Computed values

- Ga1 O1 Zr3 [Cmcm]: r2SCAN meta-GGA percent change of axes for 1 percent of volume (a) 0.29, percent change of axes for 1 percent of volume (b) 0.42, percent change of axes for 1 percent of volume (c) 0.29
- B2 Ta1 [I4₁/amd]: r2SCAN meta-GGA percent change of axes for 1 percent of volume (a) 0.35, percent change of axes for 1 percent of volume (c) 0.30
- 6H-CaAlSi [P63/mmc]: r2SCAN meta-GGA (remark: In frozen waves, with the same functional and other k-points, the mode nearest to the one at 30 cm⁻¹ lies at 45, so that frequency is doubtful; In frozen waves, with the same functional and other k-points, the mode nearest to the one at 31 cm⁻¹ lies at 45, so that frequency is doubtful) percent change of axes for 1 percent of volume (a) 0.18, percent change of axes for 1 percent of volume (c) 0.63
- In1 La1 Te2 [Amm2]: r²SCAN+rVV10 percent change of axes for 1 percent of volume (a) 0.33, percent change of axes for 1 percent of volume (b) 0.33, percent change of axes for 1 percent of volume (c) 0.34
- O4 Pb3 [P4₂/mbc]: r2SCAN meta-GGA percent change of axes for 1 percent of volume (a) 0.41, percent change of axes for 1 percent of volume (c) 0.18
- In8 La2 Rh1 [P4/mmm]: r2SCAN meta-GGA percent change of axes for 1 percent of volume (a) 0.33, percent change of axes for 1 percent of volume (c) 0.34
- Ir1 Zr2 [I4/mcm]: r2SCAN meta-GGA percent change of axes for 1 percent of volume (a) 0.28, percent change of axes for 1 percent of volume (c) 0.44
- Ca5(PO4)3F [P63/m]: r2SCAN meta-GGA percent change of axes for 1 percent of volume (a) 0.39, percent change of axes for 1 percent of volume (c) 0.21
- Be1 S2 Zn1 [I-42d]: r2SCAN meta-GGA percent change of axes for 1 percent of volume (a) 0.32, percent change of axes for 1 percent of volume (c) 0.36
- Se1 Ti3 [Cmcm]: r2SCAN meta-GGA percent change of axes for 1 percent of volume (a) 0.37, percent change of axes for 1 percent of volume (b) 0.35, percent change of axes for 1 percent of volume (c) 0.28
- AgIn(SeO4)2 [C2/m]: r2SCAN meta-GGA percent change of axes for 1 percent of volume (a) 0.47, percent change of axes for 1 percent of volume (b) 0.04, percent change of axes for 1 percent of volume (c) 0.47
- Fe1 Ta1 Te3 [P2₁/m]: r²SCAN+rVV10 percent change of axes for 1 percent of volume (a) 0.57, percent change of axes for 1 percent of volume (b) 0.19, percent change of axes for 1 percent of volume (c) 0.15
- ordered Sr₀.₂Ca₀.₈O [C2/m]: r2SCAN meta-GGA percent change of axes for 1 percent of volume (a) 0.33, percent change of axes for 1 percent of volume (b) 0.34, percent change of axes for 1 percent of volume (c) 0.33
- ordered W₀.₅Mo₀.₅Se₂ [P-3m1]: r²SCAN+rVV10 percent change of axes for 1 percent of volume (a) 0.12, percent change of axes for 1 percent of volume (c) 0.76
- S1 Si1 Zr1 [P4/nmm]: r2SCAN meta-GGA percent change of axes for 1 percent of volume (a) 0.28, percent change of axes for 1 percent of volume (c) 0.44
- NbF4 [I4/mmm]: r²SCAN+rVV10 percent change of axes for 1 percent of volume (a) 0.10, percent change of axes for 1 percent of volume (c) 0.81